DFT results

RaFeF6 [#12] | r2SCAN+U | effective hole mass parallel to b: 1.6 m_0 | hole effective mass at 14° from the normal to the ab plane: 1.9 m_0 | m_h at 14° to [100]: 43 m_0
Te2I [Pnma] | r2SCAN+rVV10 | hole effective mass along the a axis: 0.37 m_0 | effective hole mass parallel to b: 0.48 m_0 | hole effective mass along c: 1.3 m_0
Rb2NaInO3 [#67] | DFT (r2SCAN) | hole effective mass along c: 3.3 m_0 | effective hole mass parallel to b: 5.1 m_0 | hole effective mass along the a axis: 6.2 m_0
Ca4Mn3AlO10 [#6] | r2SCAN+U | effective hole mass parallel to b: 0.97 m_0 | m_h at 2° to [100]: 3.1 m_0 | hole effective mass at 2° from the normal to the ab plane: 7.5 m_0
WTe3O12 [#2] | DFT (r2SCAN) | effective mass of holes in a direction inclined at 20° to [011]: 2.8 m_0 | effective mass of holes in a direction inclined at 9° to [1−11]: 5.0 m_0 | hole effective mass at 21 degrees from the direction perpendicular to the bc plane: 5.7 m_0
C15H9N [#43] | r2SCAN+rVV10 | hole effective mass along c: 0.43 m_0 | hole effective mass along the a axis: 1.5 m_0
CsTlIrF6 [#149] | DFT (r2SCAN) | effective mass of holes in the a–b plane: 5.3 m_0
C26H28Cl2CuN4Se4 [#2] | r2SCAN+rVV10 | effective mass of holes in a direction inclined at 7° to [111]: 8.0 m_0 | effective mass of holes in a direction inclined at 23° to [01−1]: 23 m_0 | hole effective mass at 21 degrees from the direction perpendicular to the bc plane: 39 m_0
C16H20N10O4S2Zn [#2] | r2SCAN+rVV10 | effective mass of holes in a direction inclined at 11° to [110]: 5.5 m_0 | effective mass of holes in a direction inclined at 21° to [1−10]: 11 m_0 | hole effective mass at 19° from the normal to the ab plane: 17 m_0
CsBe2ScF8 [#148] | DFT (r2SCAN) | effective mass of holes in the a–b plane: 24 m_0
C6H4Cl2N2Ni [#62] | r2SCAN+rVV10 | effective hole mass parallel to b: 0.72 m_0
Gd3BiO4Cl4 [#38] | DFT (r2SCAN) | hole effective mass along c: 1.2 m_0 | hole effective mass along the a axis: 1.2 m_0 | effective hole mass parallel to b: 3.9 m_0
RaTi(AsO4)2 [#12] | DFT (r2SCAN) | effective hole mass parallel to b: 1.5 m_0 | effective mass of holes in a direction inclined at 13° to [10−1]: 2.5 m_0 | effective mass of holes in a direction inclined at 10° to [101]: 26 m_0
RbCuCl2 [R-3m] | r2SCAN+rVV10 | effective mass of holes in the a–b plane: 38 m_0 | hole effective mass along c: 7.5 m_0
CaSnS2 [P21/m] | r2SCAN+rVV10 | effective hole mass parallel to b: 0.11 m_0 | hole effective mass along the a axis: 0.13 m_0 | effective mass of holes along c*: 13 m_0
Ca2MnIrO6 [#11] | r2SCAN+U | effective mass of holes in the [10−1] direction: 0.40 m_0 | effective hole mass parallel to b: 1.9 m_0 | effective mass of holes in a direction inclined at 4° to [101]: 3.4 m_0
TlPb2YBr8 [#10] | r2SCAN+rVV10 | effective hole mass parallel to b: 0.49 m_0 | hole effective mass along c: 1.6 m_0 | hole effective mass along the a axis: 3.6 m_0
AsS5Cl [#1] | r2SCAN+rVV10 | m_h* (4° from c): 0.67 m_0 | effective mass of holes in a direction inclined at 14° to [1−10]: 1.6 m_0 | effective mass of holes in a direction inclined at 15° to [110]: 7.2 m_0
SrHPO3·H2O [#14] | r2SCAN+rVV10 | m_h* (6° from c): 5.1 m_0 | effective hole mass parallel to b: 8.8 m_0 | hole effective mass at 6 degrees from the direction perpendicular to the bc plane: 31 m_0
Rb3FeS3 [#14] | r2SCAN+rVV10 | m_h* (18° from c): 14 m_0 | effective hole mass parallel to b: 20 m_0 | hole effective mass at 18 degrees from the direction perpendicular to the bc plane: 20 m_0
C8N2F4 [#19] | r2SCAN+rVV10 | hole effective mass along the a axis: 2.2 m_0 | hole effective mass along c: 8.1 m_0
Bi2SnO5 [Pnma] | DFT (r2SCAN) | effective hole mass parallel to b: 1.4 m_0 | hole effective mass along the a axis: 3.9 m_0 | hole effective mass along c: 32 m_0
RbLiGeBr4 [#11] | r2SCAN+rVV10 | m_h at 4° to [100]: 1.4 m_0 | effective hole mass parallel to b: 3.1 m_0 | hole effective mass at 4° from the normal to the ab plane: 9.0 m_0
C9H7IN2O [P-1] | r2SCAN+rVV10 | m_h* (12° from c): 3.9 m_0 | m_h at 5° to [100]: 13 m_0 | hole effective mass at 5° from the normal to the ac plane: 25 m_0
ScIn2CrO6 [#146] | r2SCAN+U | effective mass of holes in the a–b plane: 4.5 m_0 | hole effective mass along c: 4.1 m_0
monoclinic thallium gallium diselenide | r2SCAN+rVV10 | hole effective mass at 3° from the normal to the ab plane: 0.15 m_0 | m_h at 3° to [100]: 0.58 m_0 | effective hole mass parallel to b: 0.59 m_0
C8H4Br2O2 [#15] | r2SCAN+rVV10 | effective hole mass parallel to b: 2.1 m_0 | m_h* (10° from c): 4.3 m_0 | hole effective mass at 10 degrees from the direction perpendicular to the bc plane: 12 m_0
AlCrSe3 [Cmc21] | r2SCAN+rVV10 | effective hole mass parallel to b: 0.84 m_0 | hole effective mass along c: 1.9 m_0 | hole effective mass along the a axis: 2.2 m_0
B3N3H3F3 [#167] | r2SCAN+rVV10 | hole effective mass along c: 1.2 m_0
RbCaCrO4 [#11] | r2SCAN+U | effective hole mass parallel to b: 3.9 m_0
KAu(SO4)2 [#2] | DFT (r2SCAN) | m_h at 15° to [100]: 1.6 m_0 | effective mass of holes in a direction inclined at 31° to [1−11]: 6.1 m_0 | effective mass of holes in a direction inclined at 3° to [1−1−1]: 11 m_0
C26H20N2O2S4 [#2] | r2SCAN+rVV10 | hole effective mass along the a axis: 1.4 m_0 | hole mass m_h at 16° off the b-axis: 39 m_0